With r2SCAN+rVV10, we obtain for vacancy-compensated Ca-doped HfO₂ (monoclinic, P21/c) with 6.25% Ca on cation sites and 3.12% vacancies on O sites (clamped to the polar phase's (001) plane at -2% biaxial strain, in its own lowest orientation, one quasi-random Hf30Ca2O62 cell) (remark: not checked against measurements) a shortest edge of the pseudocubic cell of 4.922 Å, a middle edge of the pseudocubic cell of 5.136 Å and a longest edge of the pseudocubic cell of 5.366 Å.
With r2SCAN meta-GGA, we obtain for Pbcn-phase Hf₀.₅Zr₀.₅O₂ with Sb substituting 6.25% of the cations, compensated by O vacancies at 1.56% of O sites (stress-free, one quasi-random Hf15Zr15Sb2O63 cell) (remark: not checked against measurements) a shortest edge of the pseudocubic cell of 4.969 Å, a middle edge of the pseudocubic cell of 5.242 Å and a longest edge of the pseudocubic cell of 5.722 Å.
With r2SCAN+rVV10, we obtain for Sn-substituted HfO₂ in the antipolar orthorhombic Pbca structure (6.25% of cation sites) with uncompensated vacancies on 3.12% of the O sublattice (stress-free, one quasi-random Hf30Sn2O62 cell) (remark: not checked against measurements) a shortest edge of the pseudocubic cell of 4.972 Å, a middle edge of the pseudocubic cell of 5.071 Å and a longest edge of the pseudocubic cell of 5.224 Å.
Calculations on monoclinic (P21/c) ZrO₂ with Gd on 12.5% of cation sites and F on 6.25% of anion sites (stress-free, one quasi-random Zr28Gd4O60F4 cell) with HSE06 hybrid DFT (remark: not checked against measurements) yield a shortest edge of the pseudocubic cell of 5.221 Å, a middle edge of the pseudocubic cell of 5.229 Å and a longest edge of the pseudocubic cell of 5.378 Å.
With r2SCAN meta-GGA, we obtain for polar orthorhombic (Pca21) Hf0.5Zr0.5O2 with Ti on 6.25% of the cation sites (clamped to the polar phase's (111) plane at -3% biaxial strain, in its own lowest orientation, one quasi-random Hf15Zr15Ti2O64 cell) (remark: not checked against measurements) a shortest edge of the pseudocubic cell of 4.990 Å, a middle edge of the pseudocubic cell of 5.008 Å and a longest edge of the pseudocubic cell of 5.187 Å.
Calculations on ZrO₂ (T phase, P42/nmc symmetry) (clamped to the polar phase's (001) plane at -2% biaxial strain, in its own lowest orientation) with r2SCAN+rVV10 (remark: not checked against measurements) yield a shortest edge of the pseudocubic cell of 4.960 Å, a middle edge of the pseudocubic cell of 5.121 Å and a longest edge of the pseudocubic cell of 5.165 Å.
Calculations on antipolar orthorhombic (Pbca) HfO2 with La on 6.25% of the cation sites, Sc on 6.25% of the cation sites and compensating vacancies on 3.12% of the O sites (stress-free, one quasi-random Hf28La2Sc2O62 cell) with r2SCAN+rVV10 (remark: not checked against measurements) yield a shortest edge of the pseudocubic cell of 5.008 Å, a middle edge of the pseudocubic cell of 5.100 Å and a longest edge of the pseudocubic cell of 5.243 Å.
With DFT-LDA, we obtain for ZrO₂:La,Ga (P21/c monoclinic), La on 6.25% and Ga on 6.25% of cation sites, compensating vacancies on 3.12% of O sites (stress-free, one quasi-random Zr28La2Ga2O62 cell) (remark: not checked against measurements) a shortest edge of the pseudocubic cell of 5.098 Å, a middle edge of the pseudocubic cell of 5.171 Å and a longest edge of the pseudocubic cell of 5.255 Å.
With r2SCAN meta-GGA, we obtain for vacancy-compensated Mg-doped HfO₂ (monoclinic, P21/c) with 3.12% Mg on cation sites and 1.56% vacancies on O sites (clamped to the polar phase's (001) plane at 0% biaxial strain, in its own lowest orientation, one quasi-random Hf31MgO63 cell) (remark: not checked against measurements) a shortest edge of the pseudocubic cell of 5.028 Å, a middle edge of the pseudocubic cell of 5.239 Å and a longest edge of the pseudocubic cell of 5.277 Å.
With r2SCAN+rVV10, we obtain for monoclinic (P21/c) ZrO2 with La on 12.5% of the cation sites and compensating vacancies on 3.12% of the O sites (clamped to the polar phase's (001) plane at +2% biaxial strain, in its own lowest orientation, one quasi-random Zr28La4O62 cell) (remark: not checked against measurements) a shortest edge of the pseudocubic cell of 5.220 Å, a middle edge of the pseudocubic cell of 5.243 Å and a longest edge of the pseudocubic cell of 5.380 Å.
With r2SCAN+rVV10, we obtain for antipolar orthorhombic (Pbca) ZrO2 with Sc on 6.25% of the cation sites and compensating vacancies on 1.56% of the O sites (clamped to the polar phase's (111) plane at -3% biaxial strain, in its own lowest orientation, one quasi-random Zr30Sc2O63 cell) (remark: not checked against measurements) a shortest edge of the pseudocubic cell of 4.991 Å, a middle edge of the pseudocubic cell of 5.039 Å and a longest edge of the pseudocubic cell of 5.192 Å.
With HSE06 hybrid DFT, we obtain for monoclinic (P21/c) Hf0.5Zr0.5O2 with Al on 6.25% of the cation sites, compensating vacancies on 1.56% of the O sites and uncompensated vacancies on 3.12% of the O sites (stress-free, one quasi-random Hf15Zr15Al2O61 cell) (remark: not checked against measurements) a shortest edge of the pseudocubic cell of 5.123 Å, a middle edge of the pseudocubic cell of 5.146 Å and a longest edge of the pseudocubic cell of 5.294 Å.
Calculations on Ti-doped monoclinic HfO₂ (P21/c) with 9.38% of cation sites substituted (stress-free, one quasi-random Hf29Ti3O64 cell) with DFT (PBEsol) (remark: not checked against measurements) yield a shortest edge of the pseudocubic cell of 5.070 Å, a middle edge of the pseudocubic cell of 5.150 Å and a longest edge of the pseudocubic cell of 5.257 Å.
With DFT (PBEsol), we obtain for monoclinic (P21/c) HfO₂ with Al on 12.5% of cation sites and F on 6.25% of anion sites (stress-free, one quasi-random Hf28Al4O60F4 cell) (remark: not checked against measurements) a shortest edge of the pseudocubic cell of 5.061 Å, a middle edge of the pseudocubic cell of 5.101 Å and a longest edge of the pseudocubic cell of 5.303 Å.
With r2SCAN+rVV10, we obtain for vacancy-compensated Ga-doped Hf₀.₅Zr₀.₅O₂ (monoclinic, P21/c) with 12.5% Ga on cation sites and 3.12% vacancies on O sites (clamped to the polar phase's (001) plane at 0% biaxial strain, in its own lowest orientation, one quasi-random Hf14Zr14Ga4O62 cell) (remark: not checked against measurements) a shortest edge of the pseudocubic cell of 5.015 Å, a middle edge of the pseudocubic cell of 5.251 Å and a longest edge of the pseudocubic cell of 5.254 Å.
With DFT (PBEsol), we obtain for Sr-substituted Pbca ZrO₂ (antipolar orthorhombic), Sr/(all cations) = 3.12%, compensating O vacancy site fraction = 1.56% (clamped to the polar phase's (001) plane at +1% biaxial strain, in its own lowest orientation, one quasi-random Zr31SrO63 cell) (remark: not checked against measurements) a shortest edge of the pseudocubic cell of 4.998 Å, a middle edge of the pseudocubic cell of 5.106 Å and a longest edge of the pseudocubic cell of 5.319 Å.
Calculations on Si-substituted Pbca Hf₀.₅Zr₀.₅O₂ (antipolar orthorhombic), Si/(all cations) = 12.5% (stress-free, one quasi-random Hf14Zr14Si4O64 cell) with r2SCAN meta-GGA (remark: not checked against measurements) yield a shortest edge of the pseudocubic cell of 5.026 Å, a middle edge of the pseudocubic cell of 5.068 Å and a longest edge of the pseudocubic cell of 5.215 Å.
With DFT (PBEsol), we obtain for Pca2₁ HfO₂ with 3.12% Sr on cation sites, compensated by vacancies on 1.56% of O sites (clamped to the polar phase's (111) plane at -3% biaxial strain, in its own lowest orientation, one quasi-random Hf31SrO63 cell) (remark: not checked against measurements) a shortest edge of the pseudocubic cell of 4.984 Å, a middle edge of the pseudocubic cell of 5.007 Å and a longest edge of the pseudocubic cell of 5.174 Å.
Calculations on vacancy-compensated Sm-doped ZrO₂ (monoclinic, P21/c) with 12.5% Sm on cation sites and 3.12% vacancies on O sites (stress-free, one quasi-random Zr28Sm4O62 cell) with DFT (PBEsol) (remark: not checked against measurements) yield a shortest edge of the pseudocubic cell of 5.186 Å, a middle edge of the pseudocubic cell of 5.242 Å and a longest edge of the pseudocubic cell of 5.333 Å.
With DFT-LDA, we obtain for monoclinic (P21/c) Hf0.5Zr0.5O2 with Mg on 6.25% of the cation sites and compensating vacancies on 3.12% of the O sites (clamped to the polar phase's (001) plane at +2% biaxial strain, in its own lowest orientation, one quasi-random Hf15Zr15Mg2O62 cell) (remark: not checked against measurements) a shortest edge of the pseudocubic cell of 5.081 Å, a middle edge of the pseudocubic cell of 5.102 Å and a longest edge of the pseudocubic cell of 5.270 Å.
Calculations on Mg-doped, O-deficient tetragonal ZrO₂ (P42/nmc) with Mg on 3.12% of cation sites and compensating vacancies on 1.56% of O sites (clamped to the polar phase's (111) plane at -1% biaxial strain, in its own lowest orientation, one quasi-random Zr31MgO63 cell) with r2SCAN+rVV10 (remark: not checked against measurements) yield a shortest edge of the pseudocubic cell of 5.070 Å, a middle edge of the pseudocubic cell of 5.072 Å and a longest edge of the pseudocubic cell of 5.186 Å.
Calculations on the P21/c phase of HfO₂ (clamped to the polar phase's (001) plane at +2% biaxial strain, in its own lowest orientation) with r2SCAN+rVV10 (remark: not checked against measurements) yield a shortest edge of the pseudocubic cell of 5.115 Å, a middle edge of the pseudocubic cell of 5.119 Å and a longest edge of the pseudocubic cell of 5.336 Å.
With r2SCAN meta-GGA, we obtain for tetragonal (P42/nmc) HfO2 with Y on 6.25% of the cation sites, compensating vacancies on 1.56% of the O sites and uncompensated vacancies on 1.56% of the O sites (stress-free, one quasi-random Hf30Y2O62 cell) (remark: not checked against measurements; the tetragonal cell is distorted, and is tetragonal only on average) a shortest edge of the pseudocubic cell of 5.087 Å, a middle edge of the pseudocubic cell of 5.088 Å and a longest edge of the pseudocubic cell of 5.181 Å.
With DFT-LDA, we obtain for Al-doped, O-deficient tetragonal Hf₀.₅Zr₀.₅O₂ (P42/nmc) with Al on 6.25% of cation sites and compensating vacancies on 1.56% of O sites (stress-free, one quasi-random Hf15Zr15Al2O63 cell) (remark: not checked against measurements) a shortest edge of the pseudocubic cell of 5.002 Å, a middle edge of the pseudocubic cell of 5.003 Å and a longest edge of the pseudocubic cell of 5.094 Å.